Formula  Symmetry  System  Theory  Result  observed
RaFe2O3(OH)2·9H2O  #2  -  r2SCAN+U+rVV10  bulk modulus 29 GPa  -
Mn3Ir4Ge  #187  -  DFT-r2SCAN  magnetic moment 0.00 μB per atom  -
Cr7N  P4/mmm  -  DFT-r2SCAN  magnetic moment 0.65 μB per atom  -
Mg3VN2Se2  #11  -  r2SCAN+rVV10  formation energy -1.29 eV per atom  -
Ti3Cr2Ga3O  P63/mcm  -  DFT-r2SCAN  density 6.41 g/cm³; energy above competing phases -37 meV/atom; cohesive energy 4.55 eV/atom; states at Fermi level 0.46 per eV per atom  -
V8GaC4  C2/m  -  DFT-r2SCAN  volume 11.1 Å³ per atom  -
α-In2Se3  R3m  -  r2SCAN+rVV10  density 5.22 g/cm³; cohesive energy 3.33 eV/atom  In2Se3 (hexagonal): density = 5.8 g/cm³ (298 K); In2Se3 (phase not stated): cohesive energy = 3.05 eV per atom (heats of formation)
Fe7Ta3O18  #149  -  DFT-r2SCAN  density 6.04 g/cm³; cohesive energy 5.98 eV/atom  -
SrGa2TiO6  #160  spin-unpolarized  DFT-r2SCAN  calculated band gap 2.70 eV  -
YCu4Sn  F-43m  -  DFT-r2SCAN  density 8.16 g/cm³; energy above competing phases 142 meV/atom; cohesive energy 4.02 eV/atom; states at Fermi level 0.58 per eV per atom  -
Th2GaAs  I41/amd  -  r2SCAN+rVV10  volume 27.6 Å³ per atom  -
BiFeInTe4  #7  -  r2SCAN+rVV10  density 6.53 g/cm³; energy above competing phases 25 meV/atom; cohesive energy 3.13 eV/atom  -
FeCoP (11-21)  #189  -  DFT-r2SCAN  surface energy 1.64 J/m²  -
Nd2CuRhO6  #14  -  DFT-r2SCAN  formation energy -2.29 eV per atom  -
TlSbSeS  #11  -  DFT-HSE06  calculated least direct gap 0.75 eV; calculated band gap with spin-orbit coupling 0.55 eV  -
PrH3  #58  -  DFT-r2SCAN  volume 10.5 Å³ per atom  -
Tl2BaTe2O8  R-3m  -  DFT-r2SCAN  volume 18.5 Å³ per atom  -
FeTaO4  #88  -  DFT-HSE06  calculated least direct gap 3.56 eV  -
Mo7C2  I4/mmm  -  DFT-r2SCAN  density 9.44 g/cm³; energy above competing phases 183 meV/atom; cohesive energy 5.98 eV/atom; states at Fermi level 0.55 per eV per atom  -
PbReO3  Imma  -  DFT-r2SCAN  magnetic moment 0.00 μB per atom  -
LiHg4SbTe3  P-43m  -  r2SCAN+rVV10  formation energy -0.21 eV per atom  -
SrMo2O7  Cmc21  -  DFT-r2SCAN  density 4.80 g/cm³; energy above competing phases 141 meV/atom; cohesive energy 5.64 eV/atom  -
Nb2FeC  R-3m  double counting: fixed, bands: pbesol, kelvin: 600  PBEsol+DMFT at 600 K with a fixed double counting, paramagnetic  paramagnet's gap by DMFT 0.0 eV; paramagnet's largest lasting local moment along one axis by DMFT 2.00 μB; largest instantaneous local moment along one axis by DMFT 2.45 μB  -
BaU2O6  P4/mmm  -  r2SCAN+U  bulk modulus 151 GPa  -
YMg3N3  #62  -  DFT-r2SCAN  density 3.62 g/cm³; energy above competing phases 178 meV/atom; cohesive energy 4.41 eV/atom  -
AgAu4Zn2Al  #123  -  DFT-HSE06  calculated band gap 0.00 eV  -
Y3RuSb4  #194  -  r2SCAN+rVV10  formation energy -1.03 eV per atom  -
LaO2  #63  -  DFT-r2SCAN  volume 14.1 Å³ per atom  -
CuCdO2  #11  -  r2SCAN+U  bulk modulus 62 GPa  -
TiW2O7  #4  -  r2SCAN+U+rVV10  density 7.77 g/cm³; energy above competing phases 25 meV/atom  -
GaMo3N5  #11  -  r2SCAN+rVV10  density 7.32 g/cm³; energy above competing phases 103 meV/atom; cohesive energy 5.55 eV/atom; states at Fermi level 0.08 per eV per atom  -
CuPt2ScO6  #3  -  DFT-r2SCAN  largest atomic moment 0.65 μB; magnetisation 0.00 T; lead of parallel spins over the best other order -2 meV per magnetic atom  -